DFT results

According to r²SCAN, the Ca 2p core level of CaAl2O4 (P21/c) (reference: calcium, in space group 225) has a binding energy relative to the valence band maximum of 344.42 eV, a ΔBE of -1.78 eV, a core-level binding energy shift due to initial-state effects of -4.80 eV and a final-state screening contribution to the chemical shift of 3.02 eV.